Simulation summary

| compound | symmetry | system | functional | remark | EA [eV] | experiment |
|---|---|---|---|---|---|---|
| orthorhombic ordered Ge0.5Si0.5O2 | P2_12_12 | (010) slab, 4.7 Å slab | DFT-HSE06 | - | 3.6 | - |
| ZrSSe | - | sheet | DFT-PBE | - | 5.2 | - |
| tetragonal SrAgSF | P4/nmm | (100) slab, 4.0 Å slab | rev-vdW-DF2 | - | 3.7 | - |
| Si-I | - | (110) slab, hydrogen-terminated film, 9.6 Å thick | WC | - | 3.6 | - |
| SiGe3 | Imm2 | (010) surface, 6.5 Å film, hydrogen-capped | DFT-HSE06 | - | 3.3 | - |
| ordered GaTe0.75S0.25 | - | two-dimensional crystal | DFT-r2SCAN | doubtful | 4.2 | - |
| theta-Al2O3 | - | (100) slab, 11.6 Å slab | RPBE | - | 2.5 | Al2O3 (phase not stated): electron affinity 1.92 eV |
| alpha-LiFeO2-type LiInO2 | - | (100) slab, 4.3 Å slab | DFT-r2SCAN | - | 3.3 | - |